Bi<sub>2</sub>AlSr [P4/mmm]
functional: GGA-PBEsol
mean density of states in a window of roughly ±0.4 eV centred on E<sub>F</sub>: 0.426 states/eV per atom
Voigt–Reuss–Hill shear modulus: 21.20 GPa
Hill-averaged Young's modulus: 54.91 GPa
single-crystal elastic constant C11: 67.80 GPa
single-crystal elastic constant C12: 39.15 GPa
single-crystal elastic constant C13: 31.89 GPa

Au<sub>2</sub>Ag<sub>2</sub>Pd [Pmmm], 1:1 superlattice
functional: GGA-PBEsol
mean density of states in a window of roughly ±0.4 eV centred on E<sub>F</sub>: 0.319 states/eV per atom

GaZnTi<sub>4</sub>N<sub>2</sub> [P-6m2], 1:1 superlattice
functional: DFT-LDA
mean density of states in a window of roughly ±0.4 eV centred on E<sub>F</sub>: 0.467 states/eV per atom

Hf2TaNbSi2 [Pma2], 1 + 1 superlattice
functional: DFT-LDA
mean density of states in a window of roughly ±0.4 eV centred on E<sub>F</sub>: 0.543 states/eV per atom